Simulation summary

ordered Sc₀.₁₂₅Al₀.₈₇₅N (space group #8), point defect Ba(Al), atomically ordered alloy, substitution at the 2a Wyckoff site, 4 neighbouring N atoms, average site–N distance 1.91 Å; DD-RSH-CAM; shortest Ba–N bond length, q = 0: 2.40 angstrom; displacement of Ba from the lattice site in charge state 0: 0.16 angstrom; shortest Ba–N bond length, q = -1: 2.43 angstrom; displacement of Ba from the lattice site in charge state -1: 0.10 angstrom